Simulation summary

crystal	symmetry	case	theory	result
Ca2Pb2TeS3	I4/mmm	-	r²SCAN	ρ 5.435 g/cm³; mean nearest-neighbour (NN) spacing 2.953 Å; lattice constant a 6.038 Å; length of lattice vector c 12.04 Å; mean nearest-neighbour (NN) distance of tellurium for a coordination number of 6 3.067 Å; mean nearest-neighbour (NN) distance of sulfur for a coordination number of 6 3.001 Å
Zr4RhCu3	R-3m	Pt substituting for Rh, 1 in 4	SOGGA	D(E) averaged from about 0.4 eV below to about 0.4 eV above EF 0.892 states/eV per atom